First-principles data

With r²SCAN, we obtain for cation-codoped polar orthorhombic ZrO2 containing Ca (3.12% of cation sites) and Nb (6.25% of cation sites) (unstressed, a single quasi-random Zr29Nb2CaO64 supercell, uniform P reversal in which polar and spacer layers trade places) (remark: not checked against measurements) an E_reversed − E_initial (dopants fixed in place) of -0.6 meV per formula unit and a spontaneous polarisation along c, taken as half the switched charge of 51.7 μC/cm2.

With LDA, we obtain for cation-codoped polar orthorhombic HfO2 containing Si (6.25% of cation sites) and Sn (6.25% of cation sites) (unstressed, a single quasi-random Hf28Si2Sn2O64 supercell, uniform P reversal in which polar and spacer layers trade places) (remark: not checked against measurements; the polar phase is strongly distorted) an E_reversed − E_initial (dopants fixed in place) of -7.8 meV per formula unit and a spontaneous polarisation along c, taken as half the switched charge of 38.1 μC/cm2.

With LDA, we obtain for polar orthorhombic (Pca21) HfO2 with Si on 6.25% of the cation sites and Ti on 6.25% of the cation sites (stress-free, one quasi-random Hf28Si2Ti2O64 cell, uniform polarization reversal with the polar and spacer layers swapping roles) (remark: not checked against measurements; the polar phase is strongly distorted) an E_reversed − E_initial (dopants fixed in place) of -0.7 meV per formula unit and a spontaneous polarisation along c, taken as half the switched charge of 37.9 μC/cm2.

With LDA, we obtain for polar orthorhombic (Pca21) HfO2 with Ca on 6.25% of the cation sites and W on 6.25% of the cation sites (stress-free, one quasi-random Hf28Ca2W2O64 cell, uniform polarization reversal with the polar and spacer layers swapping roles) (remark: not checked against measurements) an E_reversed − E_initial (dopants fixed in place) of -3.3 meV per formula unit and a spontaneous polarisation along c, taken as half the switched charge of 56.6 μC/cm2.

With LDA, we obtain for cation-codoped polar orthorhombic ZrO2 containing Y (3.12% of cation sites) and V (3.12% of cation sites) (stress-free, single Zr30YVO64 special quasirandom structure, collective polarization reversal through the nonpolar tetragonal intermediate) (remark: not checked against measurements) an E_reversed − E_initial (dopants fixed in place) of -4.0 meV per formula unit and a spontaneous polarisation along c, taken as half the switched charge of 52.2 μC/cm2.

With r2SCAN+rVV10, we obtain for polar orthorhombic (Pca21) Hf0.5Zr0.5O2 with Mg on 3.12% of the cation sites and compensating vacancies on 1.56% of the O sites ((001)-oriented film at +3% epitaxial strain, biaxial, one Zr16Hf15MgO63 special quasirandom structure, uniform switching through the t-phase) (remark: not checked against measurements; the tetragonal structure is no minimum here, so the path may pass by others) an E_reversed − E_initial (dopants fixed in place) of 9.9 meV per formula unit and a spontaneous polarisation along c, taken as half the switched charge of 37.5 μC/cm2.

Calculations on cation-codoped polar orthorhombic Hf0.5Zr0.5O2 containing Ba (6.25% of cation sites) and Nb (12.5% of cation sites) (unstressed, a single quasi-random Hf13Zr13Nb4Ba2O64 supercell, uniform P reversal in which polar and spacer layers trade places) with r2SCAN+rVV10 (remark: not checked against measurements) yield an E_reversed − E_initial (dopants fixed in place) of -4.9 meV per formula unit and a spontaneous polarisation along c, taken as half the switched charge of 49.6 μC/cm2.

With r2SCAN+rVV10, we obtain for cation-codoped polar orthorhombic HfO2 containing Ca (3.12% of cation sites) and W (3.12% of cation sites) (unstressed, a single quasi-random Hf30CaWO64 supercell, uniform P reversal in which polar and spacer layers trade places) (remark: not checked against measurements) an E_reversed − E_initial (dopants fixed in place) of 0.4 meV per formula unit and a spontaneous polarisation along c, taken as half the switched charge of 53.4 μC/cm2.

With PBEsol, we obtain for cation-codoped polar orthorhombic HfO2 containing Sc (6.25% of cation sites) and V (6.25% of cation sites) (unstressed, a single quasi-random Hf28Sc2V2O64 supercell, uniform P reversal in which polar and spacer layers trade places) (remark: not checked against measurements) an E_reversed − E_initial (dopants fixed in place) of -3.6 meV per formula unit and a spontaneous polarisation along c, taken as half the switched charge of 47.5 μC/cm2.

With LDA, we obtain for polar orthorhombic (Pca21) Hf0.5Zr0.5O2 with Sr on 3.12% of the cation sites and compensating vacancies on 1.56% of the O sites ((111) layer under equibiaxial strain of +2%, one Zr16Hf15SrO63 special quasi-random cell, domain-wall-free switching with interchange of spacer and polar sublayers) (remark: not checked against measurements) an E_reversed − E_initial (dopants fixed in place) of 12.7 meV per formula unit and a spontaneous polarisation along c, taken as half the switched charge of 47.9 μC/cm2.

Calculations on polar orthorhombic (Pca21) ZrO2 with Be on 3.12% of the cation sites and compensating vacancies on 1.56% of the O sites ((111) layer under equibiaxial strain of +2%, one Zr31BeO63 special quasi-random cell, domain-wall-free switching with interchange of spacer and polar sublayers) with r²SCAN (remark: not checked against measurements) yield an E_reversed − E_initial (dopants fixed in place) of 1.2 meV per formula unit and a spontaneous polarisation along c, taken as half the switched charge of 37.0 μC/cm2.

Calculations on polar orthorhombic (Pca21) Hf0.5Zr0.5O2 with Ti on 12.5% of the cation sites ((111) film at 0% biaxial strain, one quasi-random Hf14Zr14Ti4O64 cell, uniform polarization reversal with the polar and spacer layers swapping roles) with LDA (remark: not checked against measurements) yield an E_reversed − E_initial (dopants fixed in place) of 0.6 meV per formula unit and a spontaneous polarisation along c, taken as half the switched charge of 58.0 μC/cm2.